First-principles data

compound & symmetry & case & functional & remark & binding energy E$_{b}$ (positive values indicate an attractive interaction) [eV] \\
\hline
cubic molybdenum & No. 229 & H_i–S_Mo defect pair, 108-site supercell, 2.95 Å apart, sharing no host neighbours, H beside 4 Mo & PBEsol on rescaled r²SCAN geometries & not checked against measurements & 0.202 \\